Computed values

At the Meep, on r²SCAN level, La3Pd12Zr in P4/mmm shows a WGP ER (λ = 248 nm) of 30.9 dB and a wire grid polarizer transmission (248 nm) of 50 %.
At the Meep, on r²SCAN+rVV10 level, C4CrSc3 in Immm shows a WGP ER (λ = 248 nm) of 34.7 dB and a wire grid polarizer transmission (248 nm) of 44 %.
According to Meep, on r²SCAN, MgV2O5 in Cmcm (gap: own, wavelength: 248, period: 100, width: 30, height: 150) has a WGP ER (λ = 248 nm) of 13.7 dB and a wire grid polarizer transmission (248 nm) of 62 %.
At the Meep, on r²SCAN with the gap of HSE06 level, Fe2O5Sr3 in Immm shows a WGP ER (λ = 248 nm) of 27.5 dB and a wire grid polarizer transmission (248 nm) of 47 %.